Formula, System, Theory, Remark, Adsorbate-induced shift in the spin moment of the FM slab [μB per molecule]
bare Co(0001), "ordered monolayer of the phosphonic acid C11H25O4P (R-PO(OH)2 → RPO3H* + ½ H2, R = 11-hydroxyundecyl), 3.81 molecules per nm², 1 per cell", BEEF-vdW on rev-vdW-DF2 geometries, not checked against measurements; uncertain by about 0.2 μB, 0.1